PBEsol predicts that orthorhombic Fe-Co-Pd compound FeCo$_3$Pd$_3$ [Imm2, orthorhombic] has a longitudinal wave velocity of the polycrystalline aggregate of 5.571 km s⁻¹, a shear sound speed (polycrystalline) of 2.861 km s⁻¹ and a Debye temperature (elastic) of 410.8 K.
PBEsol gives HfVO4 [P2/c] a longitudinal wave velocity of the polycrystalline aggregate of 6.843 km s⁻¹, a shear sound speed (polycrystalline) of 3.562 km s⁻¹ and a Debye temperature (elastic) of 548.3 K.
PBEsol gives monoclinic scandium hafnium zirconium oxide (Sc$_6$HfZrO$_2$) [Cm, monoclinic] a longitudinal wave velocity of the polycrystalline aggregate of 5.571 km s⁻¹, a shear sound speed (polycrystalline) of 3.140 km s⁻¹ and a Debye temperature (elastic) of 394.3 K.
r2SCAN gives monoclinic palladium gold indium antimonide (Pd$_3$Au$_3$InSb) [Pm, monoclinic] a longitudinal wave velocity of the polycrystalline aggregate of 3.475 km s⁻¹, a shear sound speed (polycrystalline) of 1.242 km s⁻¹ and a Debye temperature (elastic) of 162.0 K.
PBEsol predicts that cubic Zr-Au-Al compound ZrAuAl [F$\bar{4}$3m, cubic] has a longitudinal wave velocity of the polycrystalline aggregate of 4.893 km s⁻¹, a shear sound speed (polycrystalline) of 2.590 km s⁻¹ and a Debye temperature (elastic) of 315.6 K.
PBEsol predicts that monoclinic chromium silver sulfide (Cr$_2$AgS$_4$) [C2/m, monoclinic] has a longitudinal wave velocity of the polycrystalline aggregate of 4.475 km s⁻¹, a shear sound speed (polycrystalline) of 2.009 km s⁻¹ and a Debye temperature (elastic) of 260.6 K.
r2SCAN predicts that AlIn3S4 [Pm] (remark: doubtful: it relaxed to a cell whose proportions differ from the given one's by over 8%) has a longitudinal wave velocity of the polycrystalline aggregate of 3.428 km s⁻¹, a shear sound speed (polycrystalline) of 2.100 km s⁻¹ and a Debye temperature (elastic) of 238.1 K.
PET-OMat-S (machine-learned potential) gives Ga5AlPNAs4 [Cm] a longitudinal wave velocity of the polycrystalline aggregate of 5.169 km s⁻¹, a shear sound speed (polycrystalline) of 3.012 km s⁻¹ and a Debye temperature (elastic) of 361.4 K.
MACE-MPA-0 (machine-learned potential) predicts that PtSe2 [Pa-3] has a longitudinal wave velocity of the polycrystalline aggregate of 3.714 km s⁻¹, a shear sound speed (polycrystalline) of 1.801 km s⁻¹ and a Debye temperature (elastic) of 222.0 K.
PBEsol predicts that rhombohedral La-Y-Zn-Ga compound LaY$_3$Zn$_3$Ga [R3m, rhombohedral] has a longitudinal wave velocity of the polycrystalline aggregate of 4.150 km s⁻¹, a shear sound speed (polycrystalline) of 2.285 km s⁻¹ and a Debye temperature (elastic) of 267.7 K.
PBEsol gives Zr3Mn3Ir3SiGe2 [Imm2] a longitudinal wave velocity of the polycrystalline aggregate of 5.366 km s⁻¹, a shear sound speed (polycrystalline) of 2.649 km s⁻¹ and a Debye temperature (elastic) of 363.9 K.
MACE-MPA-0 (machine-learned potential) gives cubic La$_6$CSb$_2$ [Fm$\bar{3}$m, cubic] a longitudinal wave velocity of the polycrystalline aggregate of 2.928 km s⁻¹, a shear sound speed (polycrystalline) of 1.421 km s⁻¹ and a Debye temperature (elastic) of 155.9 K.
MACE-MPA-0+D3(BJ) (machine-learned potential) gives monoclinic In$_3$AlGaSbAs$_4$ [Cm, monoclinic] a longitudinal wave velocity of the polycrystalline aggregate of 4.108 km s⁻¹, a shear sound speed (polycrystalline) of 2.083 km s⁻¹ and a Debye temperature (elastic) of 231.2 K.
r2SCAN predicts that cubic Hf-Co-Ni-In compound HfCoNiIn [F$\bar{4}$3m, cubic] (remark: doubtful) has a longitudinal wave velocity of the polycrystalline aggregate of 4.891 km s⁻¹, a shear sound speed (polycrystalline) of 2.754 km s⁻¹ and a Debye temperature (elastic) of 367.3 K.
PBEsol predicts that Nb2Mo5W [Immm] has a longitudinal wave velocity of the polycrystalline aggregate of 6.097 km s⁻¹, a shear sound speed (polycrystalline) of 3.209 km s⁻¹ and a Debye temperature (elastic) of 425.3 K.
MACE-MPA-0 (machine-learned potential) gives cubic Rh-Sn compound RhSn$_2$ [Fm$\bar{3}$m, cubic] a longitudinal wave velocity of the polycrystalline aggregate of 3.720 km s⁻¹, a shear sound speed (polycrystalline) of 1.722 km s⁻¹ and a Debye temperature (elastic) of 207.0 K.